HSE06 on r²SCAN geometries run on low-density amorphous InGaZnO4 (5.24 g/cm³), O atom (bonded to 2 In and 1 Ga; 2.86 Å from the defect) at an O vacancy holding two H (charge 0; as two H on metals; the missing O was bonded to 2 Ga and 1 Zn; nearest metals Ga at 1.9 Å, Zn at 2.1 Å, Ga at 2.2 Å, In at 3.4 Å and Ga at 3.7 Å) (remark: such values missed their lab check; a learned potential made the glass) finished: ¹⁷O quadrupole coupling C_Q (eQV_zz/h) = 5.03 MHz
CCSD(T)//ωB97X-D3(BJ) run on gas-phase ion-pair formation e⁻ + SnMe(NH2)2 → Sn(NH2)2⁺ + CH3⁻ + e⁻ (remark: not checked against measurements) finished: Eth (thermochemical, 0 K) = 9.30 eV
RPBE//r²SCAN+rVV10 run on hydroxylated wurtzite ZnO(0001) with 5.6 bridging OH per nm², in which 5.5 OH per nm² have been swapped for Cl, 1.08 nm² surface cell (remark: the polar slab has an unscreened field) finished: modification-induced vacuum level shift, measured against the potential deep inside the slab = 2.98 eV
RPBE//r²SCAN+rVV10 run on otherwise bare GaN(11-20), reaction H* + H* → H2(g) (recombinative desorption) at two bonded surface atoms (Ga-H and N-H), 1.14 nm² surface cell (remark: not checked against measurements) finished: reaction energy to the separated products = 0.87 eV, reaction energy to the adsorbed products, before desorption = 0.95 eV, ΔE_des of the gaseous product = -0.08 eV
r2SCAN run on Al at the Mo(110)/TaN(0001) coincidence interface with Ta-terminated WC-type TaN, solute coverage 1 atom per 1.05 nm², 15:14 coincidence cell, 0.4° rotation, TaN strained 1.4% and -0.7% (remark: not checked against measurements; an idealized interface, with no sites tried inside the TaN) finished: energy change on moving the solute from a substitutional site in bulk Mo to the most stable segregation site = -0.18 eV
PBEsol + harmonic transition-state theory on rescaled r²SCAN geometries and vibrations run on titanium trialuminide in #139, H diffusing interstitially, quantum tunneling not included, direction of highest diffusivity, lying in the (001) plane, H2 pressure of 1 bar, extrapolated from the dilute limit neglecting compound formation (remark: not checked against measurements) finished: base-10 logarithm of the permeability in atoms per meter per second at 100 °C = 13.2, base-10 logarithm of the permeability in atoms per meter per second at 400 °C = 15.9, base-10 logarithm of the permeability in atoms per meter per second at 800 °C = 17.2
transition-state theory on r²SCAN+rVV10 run on a-HfO2 (6.7 OH/nm²), reaction [C4H10N]* + HfCl4 → Cl* + [C4H10N]HfCl3 at a full inhibitor layer of butylamine (bound by BuNH2 + OH* → C4H10N* + H2O; 4.2 per nm²), 1.19 nm² periodic slab, gas held at 10 Pa (remark: not checked against measurements; one patch of a glass that a learned potential made; with estimated vibrations) finished: log10(r_net / s⁻¹) per site at 150 °C, competing reactions neglected = -3.6, log10(r_net / s⁻¹) per site at 250 °C, competing reactions neglected = -3.2, log10(r_net / s⁻¹) per site at 350 °C, competing reactions neglected = -3.0
HSE06 on r²SCAN geometries run on amorphous InGaZnO_x (In/Ga/Zn molar ratio 1/1/4), H atom (neighbours Zn at 1.72 Å (which has 3 O), Zn at 1.76 Å (4 O); nearest O at 2.41 and 2.44 Å) at interstitial H (charge 0; as H on metal; nearest metals Zn at 1.7 Å, Zn at 1.8 Å, Ga at 3.1 Å, Ga at 3.2 Å and Zn at 3.7 Å) (remark: a learned potential made the glass; the structure isn't a minimum in HSE06; this form is never the stable one in HSE06) finished: atomic s spin population ρs in the PAW sphere = 0.195 electrons